First-principles data

We ran HISS on a P dopant on an Al site (P_{Al}) in 2H-AlN (net spin 0 μB at charge 0 and 1 μB at charge -1) (remark: one charge is never the lowest (negative U)) and found that its mass-weighted atomic displacement between the relaxed 0 and -1 charge states is 3.34 amu^½ Å and its peak atomic displacement for the 0/-1 charge-state pair is 0.50 angstrom. When Cr on Ti's site in anatase TiO2 (space group I41/amd) (net spin 1 μB at charge +3 and 2 μB at charge +2) is calculated with DD-r2SCAN (remark: the same atoms are lower as another defect; the spin is unsure), the mass-weighted atomic displacement between the relaxed +3 and +2 charge states is 2.84 amu^½ Å and the peak atomic displacement for the +3/+2 charge-state pair is 0.18 angstrom. We ran r2SCAN meta-GGA on Ca on Ga's site next to a vacancy of O in beta-Ga2O3 (space group C2/m) (on the Ga site with 4 O neighbours at a mean 1.84 Å and the O site with 3 Ga neighbours at a mean 1.91 Å, net spin 2 μB at charge +3 and 1 μB at charge +2) (remark: one charge would lose its carrier to a band) and found that its mass-weighted atomic displacement between the relaxed +3 and +2 charge states is 2.26 amu^½ Å and its peak atomic displacement for the +3/+2 charge-state pair is 0.21 angstrom. We ran HISS on a C dopant on an O site adjacent to the K interstitial (C_{O}–K_{i}) in alpha-quartz SiO2 (net spin 2 μB at charge +1 and 1 μB at charge 0, in a metastable form at charge 0) and found that its mass-weighted atomic displacement between the relaxed +1 and 0 charge states is 2.98 amu^½ Å and its peak atomic displacement for the +1/0 charge-state pair is 0.24 angstrom. We ran DD-r2SCAN on a C dopant on an O site (C_{O}) in o-HfO2 (space group Pca2_1) (on the O site with 4 Hf neighbours at a mean 2.18 Å, net spin 1 μB at charge -1 and 0 μB at charge -2) and found that its mass-weighted atomic displacement between the relaxed -1 and -2 charge states is 3.02 amu^½ Å and its peak atomic displacement for the -1/-2 charge-state pair is 0.11 angstrom. We ran HSE06 hybrid DFT on a substitutional C atom adjacent to the Na interstitial (C_{Si}–Na_{i}) in diamond cubic Si (net spin 0 μB at charge +1 and 1 μB at charge 0) (remark: one charge is never the lowest (negative U); the pair isn't bound at some charges) and found that its mass-weighted atomic displacement between the relaxed +1 and 0 charge states is 10.07 amu^½ Å and its peak atomic displacement for the +1/0 charge-state pair is 1.43 angstrom. When a Ga antisite on the Zn site adjacent to a W dopant on an In site (Ga_{Zn}–W_{In}) in monoclinic InGaZnO4 (space group P2/m) (with its cations ordered, on the In site with 6 O neighbours at a mean 2.19 Å, net spin 1 μB at charge +3 and 2 μB at charge +2) is calculated with HSE06 hybrid DFT (remark: the pair isn't bound at some charges), the mass-weighted atomic displacement between the relaxed +3 and +2 charge states is 2.00 amu^½ Å and the peak atomic displacement for the +3/+2 charge-state pair is 0.15 angstrom. We ran HSE06 hybrid DFT on near-interfacial H_i defect in an a-HfO2/a-SiO2 stack (0.8 Å into the amorphous HfO2 from interface 1, bonded to 1 O at charge +1, bonded to 2 Hf at charge -1) (remark: one site in one model; this method missed its lab check; includes rebonding) and found that its ΔQ between the relaxed geometries of charge states +1 and -1 is 18.9 amu^½ Å. We ran DD-r2SCAN on a P dopant on a N site adjacent to a Ga interstitial (P_{N}–Ga_{i}) in hexagonal GaN (net spin 1 μB at charge +2 and 0 μB at charge +1) (remark: one charge is never the lowest (negative U)) and found that its mass-weighted atomic displacement between the relaxed +2 and +1 charge states is 4.03 amu^½ Å and its peak atomic displacement for the +2/+1 charge-state pair is 0.45 angstrom. When a Sc dopant on a Mg site (Sc_{Mg}) in rocksalt MgO (net spin 0 μB at charge +1 and 1 μB at charge 0) is calculated with HSE06 hybrid DFT, the mass-weighted atomic displacement between the relaxed +1 and 0 charge states is 1.15 amu^½ Å and the peak atomic displacement for the +1/0 charge-state pair is 0.11 angstrom. When a C antisite on the Si site adjacent to a Cl dopant on a C site (C_{Si}–Cl_{C}) in 4H-SiC (on the hexagonal site of C and the quasi-cubic site of Si, net spin 0 μB at charge +1 and 1 μB at charge 0) is calculated with DD-r2SCAN, the mass-weighted atomic displacement between the relaxed +1 and 0 charge states is 1.55 amu^½ Å and the peak atomic displacement for the +1/0 charge-state pair is 0.27 angstrom. We ran r2SCAN meta-GGA on a W dopant on a Hf site adjacent to the H interstitial (W_{Hf}–H_{i}) in ordered Hf0.5Zr0.5O2 (space group Pc) (net spin 1 μB at charge +2 and 2 μB at charge +1, in a metastable form at charge +1) (remark: the pair isn't bound at some charges) and found that its mass-weighted atomic displacement between the relaxed +2 and +1 charge states is 1.53 amu^½ Å and its peak atomic displacement for the +2/+1 charge-state pair is 0.11 angstrom. We ran r2SCAN meta-GGA on a Zr interstitial (Zr_{i}) in monoclinic ZrO2 (net spin 0 μB at charge +4 and 1 μB at charge +3) and found that its mass-weighted atomic displacement between the relaxed +4 and +3 charge states is 1.54 amu^½ Å and its peak atomic displacement for the +4/+3 charge-state pair is 0.08 angstrom. We ran HISS on a N dopant on an O site adjacent to the H interstitial (N_{O}–H_{i}) in wurtzite ZnO (space group P6_3mc) (net spin 1 μB at charge +1 and 0 μB at charge 0, in a metastable form at charge 0) and found that its mass-weighted atomic displacement between the relaxed +1 and 0 charge states is 4.06 amu^½ Å and its peak atomic displacement for the +1/0 charge-state pair is 0.69 angstrom. When a substitutional Al atom adjacent to a lattice vacancy (Al_{C}–V_{C}) in cubic C (space group Fd-3m) (net spin 1 μB at charge 0 and 2 μB at charge -1) is calculated with HSE06 hybrid DFT, the mass-weighted atomic displacement between the relaxed 0 and -1 charge states is 0.48 amu^½ Å and the peak atomic displacement for the 0/-1 charge-state pair is 0.06 angstrom. When the W interstitial (W_{i}) in zincblende GaAs (net spin 2 μB at charge +2 and 1 μB at charge +1) is calculated with HSE06 hybrid DFT, the mass-weighted atomic displacement between the relaxed +2 and +1 charge states is 3.01 amu^½ Å and the peak atomic displacement for the +2/+1 charge-state pair is 0.13 angstrom. When a substitutional Tc atom (Tc_{Ge}) in diamond-cubic Ge (space group Fd-3m) (net spin 1 μB at charge 0 and 0 μB at charge -1) is calculated with DD-r2SCAN, the mass-weighted atomic displacement between the relaxed 0 and -1 charge states is 1.03 amu^½ Å and the peak atomic displacement for the 0/-1 charge-state pair is 0.04 angstrom. We ran DD-r2SCAN on Na on Al's site in alpha-Al2O3 (space group R-3c) (net spin 2 μB at charge +2 and 3 μB at charge +1, in a metastable form at charge +1) (remark: the spin is unsure) and found that its mass-weighted atomic displacement between the relaxed +2 and +1 charge states is 3.21 amu^½ Å and its peak atomic displacement for the +2/+1 charge-state pair is 0.44 angstrom. When a Mo dopant on a Ge site (Mo_{Ge}) in argutite (GeO2) (net spin 1 μB at charge +1 and 2 μB at charge 0) is calculated with DD-r2SCAN, the mass-weighted atomic displacement between the relaxed +1 and 0 charge states is 0.87 amu^½ Å and the peak atomic displacement for the +1/0 charge-state pair is 0.06 angstrom.